According to HSE06, V_O with added H near the a-HfO2/a-Al2O3 interface (1.9 Å into the a-Al2O3 from interface 1) (remark: one site in one model; the passivant doesn't stay bonded at the defect; this method missed its lab check) has an Et − Ev (+3/+1), a-HfO2 of 2.96 eV.
According to rev-vdW-DF2, an ordered monolayer of the alkyne C14H26 (Si-H* + R-C≡CH → Si-CH=CHR*, R = dodecyl) on (110) face of Si with one Si–H bond per top-layer atom (remark: this kind of calculation missed its lab check) has a packing density with the lower energy per molecule (3.19 vs. 4.79) of 3.19 molecules/nm².
According to PBEsol on HSE06 geometries, F on O's site next to Nb on Hf's site in monoclinic HfO2 (P21/c) (charge +1, spin 1/2, on the O site with 3 Hf at a mean 2.08 Å, about C1 symmetry, nucleus: Hf with 7 O at 2.04 to 2.28 Å, 3.47 Å from the atom with the most spin) (remark: hardly checked against measurements for such a metal; the isotropic part lacks core polarization) has an isotropic component of the ¹⁷⁷Hf hyperfine tensor of 9.75 MHz and a ¹⁷⁷Hf dipolar HFC A_dip (A∥ = A_iso + 2A_dip) of 0.34 MHz.
At the HSE06 on r2SCAN+rVV10 geometries level, wurtzite Zn0.67Mg0.33O doped with In (8.33% of cation sites), charge-compensated by cation vacancies (4.17% of cation sites) (cell relaxed to zero stress, single Zn26Mg16In4O48 SQS, lowest-energy polarization inversion path found with no imposed uniformity, 48 f.u.) (remark: not checked against measurements; the path passes a structure below both polar states; the saddle is unconfirmed) shows a switching barrier Eb of 6.0 meV per formula unit.
According to DD-r2SCAN, P on Si's site next to interstitial O in β-Si3N4 (P63/m) (net spin 1 μB at charge -2 and 0 μB at charge -3, in a metastable form at charge -2) (remark: it has rearranged away from the named sites; one charge is never the lowest (negative U)) has a total mass-weighted distortion ΔQ (-2/-3) of 1.81 amu^½ Å and a maximum ionic displacement between the -2 and -3 charge states of 0.29 Å.
According to optB88-vdW//rev-vdW-DF2, the dissociation of Ti(N(CH3)2)Cl2* into TiCl2* and N(CH3)2* on Si/Ti-terminated Ti5Si3(0001) (remark: the same calculation in rev-vdW-DF2 missed its lab check; the program warned about an electronic state) has a forward activation barrier from the adsorbed reactant of 0.60 eV.
At the ωB97M-V//r2SCAN+rVV10 level, the reaction PH3(g) → PH2* + H* (dissociative adsorption; PH2 goes to the Al atom and H to the As atom) at two bonded surface atoms (bare Al and bare As) on clean GaAs(110) surface (1.35 nm² surface cell) (remark: not checked against measurements) shows a binding energy before reaction (negative if bound) of -0.95 eV and a reaction energy ΔE, separated reactants → product of -0.73 eV.
According to r2SCAN ΔSCF on r2SCAN+rVV10 geometries, a surface O atom (bonded to 2 La, and to Al of the adsorbate; accepting an H bond from O; 0.4 Å below the adsorbate-free surface's top heavy atom) beside the adsorbed product of the step O-H* + O-AlMe2* → (O)2AlMe* + CH4 (earlier: AlMe3 monomer binds at O-H and loses Me as CH4) on hydroxylated hexagonal La2O3(0001), with 10.0 OH per nm² (coverage 0.83 per nm²) (remark: its lab check passed, but had no case like this; one of several forms of this termination; the surface is metastable, as it has a lower form; the product may have lower forms; a little less sure, as it converged slowly) has an O 1s BE (vs. E_vac of the adsorbate-free surface, one-point calibration to experiment) of 532.59 eV.